DFT results

PET-OMAD-S (machine-learned potential) run on Te3Se (Im-3m) (remark: doubtful: the cell and its end members may not have kept one structure) finished: energy of mixing from Te and Se in the Pm-3m structure = -3.079 meV/atom
DFT (PBEsol) run on TeSe3 (#229) (remark: doubtful) finished: energy of mixing from Te and Se in the Pm-3m structure = -18.71 meV/atom